Calculated properties

crystal  space group  functional  harmonic average of the effective mass of holes over crystal directions [m_0]
ordered Mg0.5Zn0.5O  P-3m1, no. 164  DFT-r2SCAN  1.310